Calculated properties

We ran r2SCAN molecular dynamics on one impact of a neutral 50 eV Kr atom on bare monoclinic HfO2(-111) (incident along the normal, on a line that passes 0.80 Å from O 1.2 Å below the top and 1.59 Å from Hf 1.2 Å below the top, slab at 0 K) (remark: not checked against measurements; one trajectory, not a mean) and found that its reflected Kr kinetic energy is 2.10 eV, its fraction of incident energy retained by the reflected Kr is 4.2 %, its angle of emergence of the backscattered Kr from the normal is 11 deg and its deflection angle of the reflected Kr from its incoming direction is 169 deg. We ran RPBE on rescaled r2SCAN geometries (VASP) on In substituting for Au at the (111) coherent twin boundary in cubic Au (Fm3̄m) (remark: not checked against measurements) and found that its E_seg at the site nearest the fault plane, negative for binding is -0.035 eV. We ran r2SCAN molecular dynamics on one impact of a neutral 5 eV H atom on bare amorphous InGaZnO₄ (perpendicular incidence, aimed 0.1 Å off the highest In atom, path 1.69 Å from O (at the top) and 0.10 Å from In (1.2 Å below the top), substrate at 0 K) (remark: one trajectory, not a mean; a learned potential made the glass) and found that its residual kinetic energy of the retained atoms when the run ends at 79 fs is 0.08 eV, its potential energy change at the end of the simulation (79 fs) is 0.19 eV and its time-integrated power lost through damping to the surrounding solid at the end of the 79 fs trajectory is 0.00 eV. When the band of the bend of SiH bonded to three Si (4 modes per cell) beside the reacting site before the step AsH3(g) → AsH2* + H* (at two bonded surface atoms (bare Ge and bare Ge)) on otherwise H-saturated Si(110) surface (1.3 nm² surface cell) is calculated with r2SCAN+rVV10 (remark: not checked against measurements), the absolute IR intensity A per cell (E-field perpendicular to the surface) is 1.8 km/mol. When the V_N + 2H defect close to the interface of Si₃N₄ on the polar faces of Al₀.₂₅Ga₀.₇₅N (depth 1.4 Å in Al₀.₂₅Ga₀.₇₅N from interface 1 between metal-polar (0001) Al₀.₂₅Ga₀.₇₅N and Si₃N₄) is calculated with hybrid DFT (HSE06) (remark: one site in one model; the passivant doesn't stay bonded at the defect; its depth differs with its charge; this method missed its lab check), the isotropic Ga-69 hyperfine coupling constant of the atom with the largest spin density, charge state +2 is 2041.8 MHz. When rhodium substituting for gallium in CuAu-I ordered InGaAs₂ (N↑ − N↓ equivalent to 1 μB at q = +1 and 2 μB at q = 0) is calculated with HSE06 + one-dimensional multiphonon theory (remark: the spin is unsure; other routes probably dominate; depends on where the coupling is taken; such values missed their lab check badly, and real capture can be far faster), the electron capture cross-section σn at 300 K via direct multiphonon emission, defect charge q = +1 before capture is 8e-22 cm², the electron capture cross-section σn at 150 K via direct multiphonon emission, defect charge q = +1 before capture is 1.4e-22 cm², the electron capture cross-section σn at 450 K via direct multiphonon emission, defect charge q = +1 before capture is 1.5e-21 cm², the nonradiative electron capture coefficient at 300 K, direct multiphonon emission, for a center initially in charge state +1 is 4.8e-14 cm³/s and the Ea of the electron capture cross section around 300 K, defect initially in charge state +1 is 0.05 eV. We ran HSE06-D3(BJ)//r2SCAN+rVV10 with a ωB97M-V cluster correction on the etch step (*O)3Si(NH2) + HF(g) + H2O(g) → (*O)2SiF(NH2) + *OH + H2O(g) (HF breaking the Si-O back bond, with H2O as the proton's relay) on α-cristobalite SiO2(101) with 4.9 single silanols per nm² (1.63 nm² cell) (remark: not checked against measurements; a proton is already shared or passed in the adsorbed state; other bonds change too) and found that its simultaneous adsorption energy of both reactant molecules (below zero when bound) is -1.47 eV. We ran r2SCAN on HSE06 geometries on a complex of interstitial hydrogen and interstitial hydrogen in theta-Al₂O₃ (spin-1/2 center with charge +1 and roughly C1 symmetry) (remark: this charge is never the stable one) and found that its spin population summed over all Al atoms is 0.07 electrons, its spin population summed over all H atoms is 0.55 electrons and its spin population summed over all O atoms is 0.39 electrons. We ran RPBE ΔSCF on r2SCAN+rVV10 geometries on a C atom (in C6H5S; bonded to H and 2 C, and to Ru of the surface; C-C 1.41 to 1.44 Å, C-surface Ru 2.36 Å) of reacted PhSH (split into C6H5S (on O and Ru) and H (on Ru)) on Ru(0001), with a quarter layer of O in hcp hollows (2×2) (coverage 0.99 per nm²) (remark: not checked against measurements; other products may be lower) and found that its core-level C 1s binding-energy shift (relative to C bonded to H and 2 C in gaseous PhSH, C-C 1.39 to 1.40 Å, after adding the adsorbate-free surface's work function) is -0.80 eV. We ran DFT (r2SCAN) on interstitial antimony diffusion in GaP (path: the lowest for long-range travel, charge -1) (remark: a rival form or path lies close; not checked against measurements) and found that its lowest eigenvalue of the saddle-point elastic dipole tensor relative to the orientation-averaged ground state (positive for lattice expansion) is -12.4 eV, its ΔP2 (ΔP1 ≤ ΔP2 ≤ ΔP3), principal values of the saddle-point elastic dipole minus the orientation-averaged ground-state dipole, positive = expansive is 3.4 eV and its highest principal value of the activation elastic dipole tensor (saddle point minus orientation-averaged ground state, positive for expansion) is 5.1 eV. When RuCp2 adsorbed on bare Ge(111), with adatoms and rest atoms (2×2) (non-dissociative adsorption, θ = 0.60 nm⁻²) is calculated with r2SCAN+rVV10, the deformation energy of the substrate is 0.08 eV, the deformation energy of the adsorbate is 0.30 eV, the interaction term of the adsorption energy, with adsorbate and surface in their deformed geometries is -1.11 eV and the ΔEc,nl on adsorption (nonlocal dispersion term) is -0.41 eV. We ran hybrid DFT (HSE06) on a Si dangling bond (backed by three Si, a centre of the Pb family) near the interface of HfO₂/SiO₂ stack on Si(110) (0.6 Å into the Si from interface 4, the lower (110) face of Si against SiO2, total charge 0, reaction: Si• + H2 → Si-H + H) (remark: one path at one site in one model; the released atom ends up bonded, not free; this method missed its lab check) and found that its forward activation energy is 0.96 eV, its back-reaction barrier, Eb,rev is 0.94 eV and its reaction energy is 0.02 eV.